First-principles data

* carbon in −2%-strained Al₁₄Ga₃₂In₂N₄₈: VASP (PBEsol, Makov-Payne) (+/−) depth -0.513 eV, correlation energy U 1.10 eV, optical ionisation energy 0.621 eV
* ZrGeO4 in I41/a: HSE06 hybrid DFT computed band gap 5.78 eV
* ZnAg₂Br₄ in Fd3̄m, ion: Ag, by: vacancy, directions: 3: PBEsol (on a learned potential's structures, which DFT didn't relax again where its forces were small, with any size correction from that potential's own relaxations) migration barrier for Ag by vacancies in all three directions 0.05 eV
* cesium lithium tungstate (CsLiWO₄) in P31c: r2SCAN meta-GGA energy of formation -2.42 eV/atom
* CuNdO₂ in P6₃/mmc: PBEsol, of the electrons alone, at long wavelengths refractive index 2.251, birefringence 0.120
* OsNdSi₃ in I4mm: r2SCAN meta-GGA (remark: 4f moments left out) net moment 0.00 μB/atom
* ⅓ H + ⅓ I + ⅓ OH on Si(111) at −2.5% strain: DFT (PBEsol) (remark: counted from the hydrogen-terminated face) added surface stress 0.00805 N/m
* InSnO₅B in Cmc2₁: HSE06 hybrid DFT computed least direct gap 3.57 eV
* zinc indium sulfide (ZnIn₂S₄) in P2₁/m, (001) slab: r²SCAN+rVV10 ionization energy 7.07 eV
* GdLiO₂ in P2₁/m: r2SCAN meta-GGA density 5.85 g/cm³, cohesive energy 5.83 eV/atom
* Ni₄MgLa in F4̄3m: DFT (PBE) volume 15.2 Å³/atom
* Nb₂Ta₃Sb₄ in Cm: DFT (PBE) density 10.50 g/cm³, energy above competing phases -12 meV/atom, cohesive energy 5.69 eV/atom, states at Fermi level 0.44 per eV per atom
* barium hydroxide iodide (Ba(OH)I) in Pnma: r²SCAN+rVV10 energy of formation -2.10 eV/atom
* half-Heusler PdLuSb in F4̄3m: r2SCAN meta-GGA volume 22.7 Å³/atom
* AcTh3N5 in R3m: r2SCAN meta-GGA net moment 0.00 μB/atom
* (0001) Y₂CsTe₃ surface in P6̄m2, a different cut: DFT (PBE) surface energy 0.41 J/m2
* PrPS in Pnma: r2SCAN meta-GGA density 4.99 g/cm³, energy above competing phases -59 meV/atom
* (103) Ni₂LaSi₂ surface in I4/mmm: RPBE adsorption energy of H by RPBE -0.35 eV, adsorption energy of N by RPBE -0.86 eV, adsorption energy of H less that of N by RPBE 0.50 eV
* Ir4Cd2B3 in P-3m1, (0001) surface: r²SCAN+rVV10 surface energy 1.05 J/m2
* NbSb2 in C2/m: r2SCAN meta-GGA energy of formation -0.32 eV/atom
* WAlGaO₆ in P4₂nm: r²SCAN+rVV10 net moment 0.00 μB/atom
* ATS-type SiO2 at 355 K and 1 bar, 10% SF6 in N2: VASP (PBE-D3) selectivity 160
* BeB₂C₂ in Pmmn: r²SCAN+rVV10 net moment 0.00 μB/atom
* Ta₂Hg₂O₇ in Fd3̄m, substitutional Ti on the Ta site: r²SCAN, against HSE06's band edges defect's donor level, below the conduction-band bottom 1.05 eV, defect's acceptor level, above the valence-band top 1.04 eV, defect's deepest level, from the nearer band edge 1.04 eV